Simulation summary

Task: estimate the HSE06+D3(BJ) result for monoclinic InSe (space group C2/m).
Answer: theoretical Eg (direct) 1.948 eV
As measured, InSe (hexagonal layered) has a smallest direct gap of 1.4 eV.

Task: estimate the MS-B86bl result for Al1 Co5 Ga4 (space group No. 123) (remark: doubtful: the average over energy may be far from the value at the Fermi level itself, and can even change the other way).
Answer: N(E) within ~0.2 eV of EF 0.563 states/eV per atom

Task: estimate the GGA-PBEsol result for Ni1 Si3 Ti1 (space group No. 65).
Answer: enthalpy of formation -0.50 eV/atom

Task: estimate the rVV10 result for C₉H₈BrNTe (space group No. 2).
Answer: lowest Γ-point phonon frequency excluding acoustic modes (imaginary reported as negative) 26.05 cm⁻¹

Q: What does HSE06 give for H₈NC₃Cl (space group No. 14) ([010] axis strained uniaxially by -1.2%)?
A: The theoretical energy gap is 7.00 eV.

Task: estimate the r²SCAN result for Ba2 Ir1 Ni1 Zn6 (space group No. 166) ([11̄00] axis strained uniaxially by +1%).
Answer: average transverse strain -0.324 %

Q: What does vdW-DF give for O6 Pd2 Ti1 (space group No. 162) (in the unit cell of ZrPd₂O₆)?
A: The K0 is 123 GPa.

Task: estimate the rev-vdW-DF2 result for FeGa2S4 (space group P-3m1) (spins alternating (10-10) planes).
Answer: N(E) within ~0.4 eV of EF 0.517 states/eV per atom and largest on-site spin moment 3.043 μ_B

Q: What does r²SCAN give for Ru1 Si2 Zr6 (space group No. 189)?
A: The theoretical energy gap is 0.00 eV.

Q: What does TM give for Hf1 P1 Rh1 (space group No. 62) ((001) biaxial strain, ε = -1.5%)?
A: The N(E) within ~0.4 eV of EF is 0.218 states/eV per atom.

Task: estimate the r²SCAN result for Ba1 Ca1 Co2 Si2 (space group No. 99).
Answer: N(E) within ~0.2 eV of EF 0.525 states/eV per atom

Q: What does HSE06 give for Ga1 Sr2 Te4 (space group No. 11)?
A: The theoretical energy gap is 0.00 eV.

Task: estimate the r²SCAN result for Cs3 H1 O4 S1 (space group No. 215) ([111] axis strained uniaxially by +2%).
Answer: average electron effective mass 0.53 m_e

Task: estimate the r²SCAN result for Ni3 W1 (space group No. 11).
Answer: mass density 12.87 g/cm^3, average distance from each atom to its closest neighbor 2.502 Å, unit cell dimension a 4.428 Å, cell length b 5.013 Å, cell parameter along the c axis 8.507 Å and ∠(a, c) of the conventional cell 100.5 deg

Q: What does r²SCAN give for Bi3 Cd4 O14 Sb1 (space group No. 12)?
A: The d_avg (Cd site to first-shell neighbours) is 2.498 Å.

Task: estimate the r²SCAN result for Ca1 P2 Sr1 Zn1 (space group No. 36).
Answer: unit cell dimension a 4.150 Å, cell length b 16.20 Å, cell parameter along the c axis 6.959 Å, mass density 3.622 g/cm^3 and average distance from each atom to its closest neighbor 2.669 Å

Task: estimate the HSE06 result for Ti4VIn3 (space group I4/mmm).
Answer: enthalpy of formation -0.15 eV/atom

Task: estimate the HSE06 result for Au1 Br6 Ta1 (space group No. 148).
Answer: theoretical Eg (direct) 1.703 eV

Q: What does v2-sregTM give for Hf2 O1 Zr1 (space group No. 9) ((001) biaxial strain, ε = +0.5%)?
A: The N(E) within ~0.2 eV of EF is 0.337 states/eV per atom.

Task: estimate the r²SCAN result for Mn2Ni2PdCu (space group P4/mmm).
Answer: net magnetization 1.59 μ_B/atom

Task: estimate the RPA@r2SCAN result for VO2 (space group Fm-3m).
Answer: enthalpy of formation -2.17 eV/atom
Experimentally, V2O4 (P21/c) has a formation enthalpy of -342 kcal/mol (298 K).

Q: What does r²SCAN give for Ge3 Ir2 Ni2 Si1 (space group No. 6) ((010) biaxial strain, ε = +3%)?
A: The distance from Si to its farthest first-shell neighbor is 2.525 Å and the ε⊥ (normal to the (010) plane) is -3.959 %.

Q: What does WC give for Ca1 Cl4 I2 Rb1 V1 (space group No. 5) (AFM stacking of FM (110) layers)?
A: The largest on-site spin moment is 1.994 μ_B.

Task: estimate the HSEsol result for an ultrathin sheet of Bi1 In1 Sn1 Te4 (+1% uniaxial strain along the shortest lattice vector) (remark: doubtful).
Answer: electron affinity 4.34 eV